DFT results

compound	space group	case	functional	remark	result
Ru₉Pt	P6̄m2	-	LDA	-	mean density of states in a window of roughly ±0.2 eV centred on E_F 0.876 states/eV per atom
BaIrSn	P4/nmm	-	SOGGA	-	mean density of states in a window of roughly ±0.2 eV centred on E_F 0.668 states/eV per atom
SnTe₃	P4/nmm	on the lattice of PbTe3	r²SCAN	doubtful	mean density of states in a window of roughly ±0.2 eV centred on E_F 0.464 states/eV per atom
TaNb3As2P2	C2	+3% biaxial strain in the (001) plane	LDA	-	mean density of states in a window of roughly ±0.2 eV centred on E_F 0.189 states/eV per atom
Cd₂SSe	I4₁/amd	-	PBEsol	-	mean density of states in a window of roughly ±0.2 eV centred on E_F 0.243 states/eV per atom
AlB2-type zirconium boride	-	-1% uniaxial strain along [0001]	PBEsol	-	mean density of states in a window of roughly ±0.2 eV centred on E_F 0.111 states/eV per atom; strain-induced change in total energy 1.313 meV/atom; uniaxial stress (tension positive) -4.081 GPa
TaPd	P4/nmm	+3% biaxial strain in the (001) plane	MN12-SX	-	mean density of states in a window of roughly ±0.2 eV centred on E_F 0.365 states/eV per atom; Fermi-surface average of v_F 6.528 10⁵ m/s
NbFeAs	P6̄2m	-	PBEsol+SOC	not the ground state	mean density of states in a window of roughly ±0.2 eV centred on E_F 0.836 states/eV per atom; largest local magnetic moment (spin contribution) 0.453 Bohr magnetons; maximum absolute m_orb over all atomic sites 0.018 Bohr magnetons
HfMn₂Zn₃	P4/mmm	-	HSE06	not the ground state	mean density of states in a window of roughly ±0.2 eV centred on E_F 0.382 states/eV per atom; spin polarisation of the electronic states near the Fermi level -3.23 %; Voigt–Reuss–Hill shear modulus 45.10 GPa; Young's modulus E in the Hill approximation 114.9 GPa; elastic modulus C11 112.7 GPa; elastic modulus C12 77.47 GPa
TiTaFeIr	F4̄3m	-	r2SCAN+rVV10	-	mean density of states in a window of roughly ±0.2 eV centred on E_F 0.610 states/eV per atom; Fermi-surface average of v_F 3.549 10⁵ m/s; spin polarisation of the electronic states near the Fermi level 46.65 %; largest local magnetic moment (spin contribution) 2.054 Bohr magnetons
NbMoInC	P-3m1	-	r²SCAN	-	mean density of states in a window of roughly ±0.2 eV centred on E_F 0.502 states/eV per atom
MgScPt₄Ge₂	Amm2	-	r²SCAN	-	mean density of states in a window of roughly ±0.2 eV centred on E_F 0.306 states/eV per atom